[PBE] tetragonal Sc2PdPtSb2 (P-4m2, No. 115) (remark: doubtful: it includes the strain energy of another functional's geometry): ΔH_mix relative to ScPdSb (F-43m) and ScPtSb (F-43m) = 1.252 meV per atom